Simulation summary

formula  space group  method  result
Co2TiY  P4/mmm, No. 123  r2SCAN  electrons per atom (filled shells, Y 4d) 2.4; band centre from the Fermi level (filled shells, Y 4d) -1.92 eV; electrons per atom (filled shells, Ti 3d) 3.0; band centre from the Fermi level (filled shells, Ti 3d) -1.90 eV; electrons per atom (filled shells, Co 3d) 7.8; band centre from the Fermi level (filled shells, Co 3d) -2.00 eV
Bi2AuLa  P4/nmm, No. 129  r2SCAN+rVV10  electrons per atom (filled shells, La 5d) 2.2; band centre from the Fermi level (filled shells, La 5d) -2.55 eV; electrons per atom (filled shells, La 4f) 0.2; band centre from the Fermi level (filled shells, La 4f) -1.47 eV; electrons per atom (filled shells, Au 5d) 9.7; band centre from the Fermi level (filled shells, Au 5d) -4.63 eV
half-Heusler AlLiGe  -  r2SCAN  electrons per atom (filled shells, Al 3p) 2.0; band centre from the valence band top (filled shells, Al 3p) -4.11 eV; electrons per atom (filled shells, Ge 4s) 1.3; band centre from the valence band top (filled shells, Ge 4s) -9.22 eV; electrons per atom (filled shells, Ge 4p) 3.5; band centre from the valence band top (filled shells, Ge 4p) -3.04 eV
V2RbCs3Br9  C2/m, No. 12  r2SCAN+U+rVV10  electrons per atom (filled shells, Cs 5p) 6.0; band centre from the valence band top (filled shells, Cs 5p) -7.77 eV; electrons per atom (filled shells, Rb 4p) 6.0; band centre from the valence band top (filled shells, Rb 4p) -10.34 eV; electrons per atom (filled shells, V 3d) 3.5; band centre from the valence band top (filled shells, V 3d) -1.70 eV
PtSrBa3  C2/m, No. 12  r2SCAN+rVV10  electrons per atom (filled shells, Ba 5p) 6.0; band centre from the Fermi level (filled shells, Ba 5p) -14.35 eV; electrons per atom (filled shells, Pt 5d) 9.5; band centre from the Fermi level (filled shells, Pt 5d) -3.15 eV
C4N4S4Cl2  Pbca, No. 61  r2SCAN+rVV10  electrons per atom (filled shells, Cl 3p) 5.0; band centre from the valence band top (filled shells, Cl 3p) -4.39 eV
RbSeH·H2O  Cmc21  r2SCAN+rVV10  electrons per atom (filled shells, Se 4p) 4.8; band centre from the valence band top (filled shells, Se 4p) -1.13 eV
IrCo2NiSe8  P2/m, No. 10  r2SCAN  electrons per atom (filled shells, Ni 3d) 8.6; band centre from the Fermi level (filled shells, Ni 3d) -2.75 eV; electrons per atom (filled shells, Co 3d) 7.8; band centre from the Fermi level (filled shells, Co 3d) -1.90 eV; electrons per atom (filled shells, Ir 5d) 7.7; band centre from the Fermi level (filled shells, Ir 5d) -3.59 eV